At the r²SCAN level, NiLaSb (F$\bar{4}$3m, No. 216) shows a closest La–Ni contact distance of 2.86 Å and a closest Ni–Sb contact distance of 2.86 Å.